First-principles data

- LiFeGeO₄ (#20): r2SCAN+U density 3.63 g/cm³, E_compound − E_competing phases 64 meV atom⁻¹
- YZrIrO₆ (#29): r2SCAN+rVV10 density 7.13 g/cm³, E_compound − E_competing phases 49 meV atom⁻¹, cohesive energy per atom 6.56 eV atom⁻¹
- YBiHfO₅ (#14), spin-unpolarized: r2SCAN+rVV10 density 8.13 g/cm³, cohesive energy per atom 6.59 eV atom⁻¹
- Bi2SO5 (P1): r2SCAN+rVV10 density 7.63 g/cm³, E_compound − E_competing phases 26 meV atom⁻¹, cohesive energy per atom 4.26 eV atom⁻¹
- Sc₄TiMn₂Ni (#166): r²SCAN density 4.42 g/cm³, E_compound − E_competing phases 19 meV atom⁻¹, cohesive energy per atom 4.15 eV atom⁻¹, density of states at the Fermi energy 0.88 per eV per atom
- Ta₂MoN₅ (#5), spin-unpolarized: r²SCAN density 8.74 g/cm³, cohesive energy per atom 6.62 eV atom⁻¹
- Lu₆Mo₂CrFe₉ (#164): r²SCAN density 10.06 g/cm³, cohesive energy per atom 4.60 eV atom⁻¹, density of states at the Fermi energy 0.636 per eV per atom
- Sr₂AuTl (#225): r²SCAN density 7.86 g/cm³, E_compound − E_competing phases 98 meV atom⁻¹, cohesive energy per atom 2.85 eV atom⁻¹, density of states at the Fermi energy 0.65 per eV per atom
- HfBeSi (#194): r²SCAN density 8.52 g/cm³, E_compound − E_competing phases -89 meV atom⁻¹, cohesive energy per atom 5.63 eV atom⁻¹, density of states at the Fermi energy 0.12 per eV per atom
- Ba₃FeWN₅ (#12): r²SCAN density 6.48 g/cm³, cohesive energy per atom 5.15 eV atom⁻¹
- LiNbO3-type magnesium titanate (#161): r²SCAN density 3.92 g/cm³, E_compound − E_competing phases 21 meV atom⁻¹, cohesive energy per atom 6.20 eV atom⁻¹; vs experiment: MgTiO3 (R-3): density 3.85 g/cm³
- tantalum diantimonide (#12): r²SCAN density 10.33 g/cm³, E_compound − E_competing phases -55 meV atom⁻¹, cohesive energy per atom 4.53 eV atom⁻¹, density of states at the Fermi energy 0.11 per eV per atom
- Ti₃BO (#63): r²SCAN density 4.90 g/cm³, E_compound − E_competing phases 108 meV atom⁻¹, cohesive energy per atom 6.06 eV atom⁻¹, density of states at the Fermi energy 0.51 per eV per atom
- Y₄Co₃RuO₁₄ (#166): r2SCAN+U density 5.84 g/cm³, E_compound − E_competing phases 39 meV atom⁻¹
- Cu₂GaGe (#164): r²SCAN density 7.32 g/cm³, E_compound − E_competing phases 58 meV atom⁻¹, cohesive energy per atom 3.66 eV atom⁻¹, density of states at the Fermi energy 0.17 per eV per atom
- Zr5GaBi (P-6): r²SCAN density 7.75 g/cm³, E_compound − E_competing phases 44 meV atom⁻¹, cohesive energy per atom 5.21 eV atom⁻¹, density of states at the Fermi energy 0.66 per eV per atom
- NbF (C2/m): r2SCAN+rVV10 density 5.56 g/cm³, E_compound − E_competing phases 90 meV atom⁻¹, cohesive energy per atom 5.87 eV atom⁻¹, density of states at the Fermi energy 0.41 per eV per atom
- In3SbS4 (P-4m2): r2SCAN+rVV10 density 5.12 g/cm³, E_compound − E_competing phases 58 meV atom⁻¹, cohesive energy per atom 3.49 eV atom⁻¹, density of states at the Fermi energy 0.10 per eV per atom
- Ca₃WInAs₅ (#186): r²SCAN density 4.56 g/cm³, E_compound − E_competing phases 336 meV atom⁻¹, cohesive energy per atom 3.64 eV atom⁻¹, density of states at the Fermi energy 0.20 per eV per atom
- SrSn₂O₅ (#55): r2SCAN+rVV10 density 6.09 g/cm³, E_compound − E_competing phases 29 meV atom⁻¹, cohesive energy per atom 5.20 eV atom⁻¹
- SnGeO4 (P2/c): r2SCAN+rVV10 density 6.82 g/cm³, E_compound − E_competing phases 31 meV atom⁻¹, cohesive energy per atom 5.05 eV atom⁻¹
- ScMo₂N₃ (#194): r²SCAN density 7.48 g/cm³, E_compound − E_competing phases 139 meV atom⁻¹, cohesive energy per atom 5.90 eV atom⁻¹, density of states at the Fermi energy 0.60 per eV per atom
- Ca₂MoCu (#51): r²SCAN density 3.64 g/cm³, cohesive energy per atom 3.42 eV atom⁻¹
- lanthanum diantimonide (#12), spin-unpolarized: r2SCAN+rVV10 density 7.09 g/cm³, cohesive energy per atom 4.32 eV atom⁻¹, density of states at the Fermi energy 0.384 per eV per atom
- cobalt(II) telluride (#216): r²SCAN density 5.90 g/cm³, cohesive energy per atom 3.49 eV atom⁻¹; vs experiment: CoTe (hexagonal, P63/mmc): density 8.8 g/cm³ (298 K)
- GeB₂Se₅ (#2): r2SCAN+rVV10 density 4.31 g/cm³, E_compound − E_competing phases 36 meV atom⁻¹, cohesive energy per atom 3.97 eV atom⁻¹
- NdCuMnTe3 (Cmcm): r²SCAN density 6.85 g/cm³, E_compound − E_competing phases 62 meV atom⁻¹
- CsMnIrH₆ (#149): r²SCAN density 4.97 g/cm³, E_compound − E_competing phases -36 meV atom⁻¹, cohesive energy per atom 3.10 eV atom⁻¹
- MoGe₃P₅ (#2): r2SCAN+rVV10 density 4.77 g/cm³, E_compound − E_competing phases 114 meV atom⁻¹, cohesive energy per atom 4.11 eV atom⁻¹, density of states at the Fermi energy 0.19 per eV per atom
- Zn2InAsN4 (Pmn21): r²SCAN density 6.33 g/cm³, E_compound − E_competing phases -9 meV atom⁻¹, cohesive energy per atom 3.54 eV atom⁻¹
- VPd₅Se (#123): PBEsol density 10.13 g/cm³, E_compound − E_competing phases 90 meV atom⁻¹, density of states at the Fermi energy 0.93 per eV per atom
- Co₁₂Rh₃Pt (#160): r²SCAN density 10.61 g/cm³, E_compound − E_competing phases 21 meV atom⁻¹, cohesive energy per atom 4.94 eV atom⁻¹, density of states at the Fermi energy 0.78 per eV per atom